gamma-nickel orthosilicate; optB86b-vdW; theoretical minimum direct band gap 1.22 eV
Cr2N (dichromium nitride) (P-31m, no. 162); revTPSS (remark: in its own antiferromagnetic order); net magnetic moment μ 0.00 μ_B/atom